Simulation summary

At the MACE-MPA-0 (machine-learned potential) level, Co3MgO4 in Amm2, #38 (remark: not the ground state) shows a bulk modulus of 117 GPa.